Calculated properties

Formula & Symmetry & Case & Functional & Remark & Result \\
\hline
4H-SiC & P63mc & As on Si's site next to F on C's site, 4H polytype, charge +1, spin 1/2, on the hexagonal site of Si and the quasi-cubic site of C, about C1 symmetry, nucleus: Si with 4 C at 1.88 to 1.90 Å, 3.11 Å from the atom with the most spin & DFT-HSE06 & the isotropic part lacks core polarization & isotropic ²⁹Si hyperfine coupling a -26.5 MHz; axial ²⁹Si hyperfine coupling b (A∥ = a + 2b) -2.03 MHz \\
HfZrO4 & Pc & Mg on Hf's site next to a vacancy of O, on the O site with 2 Hf + 2 Zr neighbours at a mean 2.19 Å, net spin 1 μB at charge -1 and 0 μB at charge -2, in a metastable form at charge -1 & DFT-r2SCAN & such energies were too low in their lab check & vertical emission energy if radiative (electron capture at charge -1) 0.10 eV; vertical photoionization energy (electron release from charge -2) 1.75 eV \\
clean AlSb (110) facet & - & reaction In(CH3)3(g) → In(CH3)2* + CH3* (dissociative adsorption; In(CH3)2 goes to the Sb atom and CH3 to the Al atom) at two bonded surface atoms (bare Al and bare Sb), 1.61 nm² cell & RPBE//r2SCAN+rVV10 & not checked against measurements & reaction energy (from the separated reactants to the product) -0.74 eV \\
Nb$_{4}$N$_{3}$ & I4/mmm & vacancy-mediated migration of indium, on Nb's site, paired with a vacancy of Nb & optB86b-vdW on r2SCAN geometries & not checked against measurements; activation energies built on it missed their lab check & migration barrier (within the (001) plane) 3.90 eV; upper bound on the migration barrier (in all three dimensions) 4.29 eV; top of the highest hop in which the guest moves (above the lowest guest-vacancy pair) 2.77 eV \\
non-crystalline In-Ga oxide of metal composition In:Ga = 1:1 & - & O atom (bonded to 3 In; 2.99 Å from the defect) at an O vacancy (charge +2; the missing O was bonded to 2 In and 2 Ga; nearest metals Ga at 2.0 Å, Ga at 2.1 Å, In at 2.4 Å, In at 2.5 Å and Ga at 3.2 Å) & LAK on r2SCAN geometries & such values missed their lab check; a learned potential made the glass & quadrupole coupling C_Q of ¹⁷O 3.98 MHz \\
clean Si0.75Ge0.25(001)-2×1 & - & gain peak (mostly the Si-H stretch of SiH2 bonded to two Si) in the infrared difference spectrum (after less before, reacting groups only, field normal to the surface, 20 cm-1 line width) of the step Si2H6(g) → Si2H5* + H* (at the two atoms of one dimer (bare Si and bare Si)), 2.4 nm² cell & r2SCAN+rVV10 & the product may have lower forms & harmonic wavenumber 2178 cm-1 \\
tetragonal (P4mm) PbZr$_{0.5}$Ti$_{0.5}$O$_{3}$(001) sandwiched between short-circuited Cr(001) electrodes & - & 16 cation planes thick, ending in (Zr,Ti)O2 below and PbO above, ordered alloy, bcc Cr strained to fit the film, abrupt single-domain model & r2SCAN+rVV10 & not checked against measurements; an energy is sensitive to spin & energy difference between the polarities (polarized up minus down) 0.17 J/m² \\
gaseous SnEt3 & - & name: triethyltin & binary-encounter-Bethe (BEB) theory on G0W0 levels//ωB97X-D3(BJ) & not checked against measurements & electron-impact ionization rate coefficient (Maxwellian electrons, kT = 2 eV) 1.1e-15 m³/s; electron-impact ionization rate coefficient (Maxwellian electrons, kT = 3 eV) 6.9e-15 m³/s; electron-impact ionization rate coefficient (Maxwellian electrons, kT = 5 eV) 3.8e-14 m³/s; electron-impact ionization rate coefficient (Maxwellian electrons, kT = 10 eV) 1.8e-13 m³/s \\
product complex of the vapor-phase ligand redistribution In(C$_{2}$H$_{5}$)$_{2}$(CH$_{3}$) + Zn(C$_{2}$H$_{5}$)$_{2}$ → In(C$_{2}$H$_{5}$)$_{3}$ + Zn(C$_{2}$H$_{5}$)(CH$_{3}$) & - & singlet & PW6B95-D3(BJ)//ωB97X-D3(BJ) & not checked against measurements & enthalpy at 298 K relative to the separated reactants -35.5 kJ/mol \\
clean rutile-type GeO$_{2}$(110) & - & etch step PF3(g) → F (on 1 Ge) + PF2 (on 1 O) (PF3 breaking its P-F bond), 1.07 nm² cell & r2SCAN+rVV10 & sensitive to the slab's thickness & zero-point correction to the activation barrier (from the adsorbed state) -0.05 eV; zero-point correction to the transition-state energy (relative to the separated reactants) 0.01 eV; zero-point correction to the adsorption energy before reaction 0.06 eV; zero-point correction to the reaction energy (from the separated reactants to the product) 0.04 eV \\
surface reaction CCN_ads → CN_ads + C$_{ads}$ over Pt(111) & - & - & RPBE//rev-vdW-DF2 & not checked against measurements & reaction energy (each species adsorbed separately) 0.75 eV \\
AlN(10$\bar{1}$0) slab with a single H adsorbed on every top-layer N and a single OH on every top-layer Al & - & band of the O-H stretch of weakly hydrogen-bonded OH bonded to Al (3 modes per cell) at the reacting site before the step O-H* + SiMe3(NMe2) → O-SiMe3* + HNMe2, 0.9 nm² cell & DFT-PBEsol & - & harmonic wavenumber (intensity-weighted mean) 3616 cm-1 \\